DFT results

crystal, symmetry, case, functional, result
V5P4Br4, Cm, -, MACE-MPA-0 (machine-learned potential), energy of formation -0.48 eV per atom
Cu2Au, "P-3m1, no. 164", uniaxial strain ε = -1% along [0001], PET-OMAD-S (machine-learned potential), volume 13.5 Å³ per atom